Simulation summary

- amorphous In-Ga mixed oxide with a molar In-to-Ga ratio of 3:1, Ga atom (neighbours O at 1.85, 1.86 and 1.92 Å; H at 1.57 Å; nearest metal In at 3.15 Å; 1.57 Å from the defect) at an O vacancy holding one H (charge +1; as H on metal; the missing O was bonded to 2 In and 1 Ga; nearest metals Ga at 1.8 Å, In at 2.6 Å, In at 2.6 Å, Ga at 2.9 Å and In at 3.6 Å): r2SCAN ΔSCF (remark: not checked against measurements; a learned potential made the glass; without the cell's charged background, about 0.2 eV higher per unit of positive charge) Ga 2p chemical shift in binding energy, referenced to the average of all Ga sites in the defect-free film 0.27 eV
- reaction Ru(acac)2(CO)2* → Ru(acac)2(CO)* + CO* on Ru(0001) precovered with 1.9 acac per nm², 1.59 nm² cell, acac: acetylacetonate: RPBE//rev-vdW-DF2 (remark: the saddle has no imaginary mode on a rigid slab; any barrier to entering the layer is left out) E$_{TS}$ relative to the gas-phase reactant 2.63 eV
- baddeleyite-type HfO$_{2}$, Co interstitial, charge +3, spin 1, about Ci symmetry, nucleus: Co with 4 O at 1.82 to 1.84 Å and 2 Hf at 2.59 Å, part of the defect and with the most spin: PBEsol on HSE06 geometries (remark: transition-metal guests' couplings missed their lab check; another electronic state than HSE06's; the orbital term is left out, and may be large) A$_{iso}$(⁵⁹Co) 99.1 MHz, axial hyperfine interaction constant b for Co-59 (A∥ = a + 2b) -12.8 MHz
- product complex of the gas-phase ligand exchange Mo(CH2CHCH2)Cp(CO)2 + BH3 → MoHCp(CO)2 + BH2CH2CHCH2, calculated as a singlet: PW6B95-D3(BJ)//ωB97X-D3(BJ) (remark: not checked against measurements) enthalpy change from the free reactants at 298 K -75.8 kJ/mol